GdRh₂B₂C [I4/mmm, no. 139], substrate: Fe(001) by DFT (r2SCAN) => lattice mismatch strain with Fe(001) at the best simple match 7.0 %, lattice mismatch strain on Fe(001) (best symmetry-preserving match) 7.0 %, in-plane strain for the best simple symmetry-conserving match to the iron (001) substrate 7.0 %, smallest commensurate supercell area on Fe(001) with at most 2% strain 74 Å²